Calculated properties

W-doped Zn₂SnO₄ (P₄₁₂₂) with 6.25% of the Sn sites substituted (7.7×10²⁰ cm⁻³) (periodic dopants in the neutral charge state, lattice vectors of the r2SCAN-relaxed undoped host) was studied in r²SCAN (remark: the same calculation in HSE06 missed its lab check; dopant states pin the Fermi level, so the carrier count is an estimate), where its change from spin-orbit coupling in the optical effective mass (undoped host with as many electrons in rigid bands) equals 0.0 %.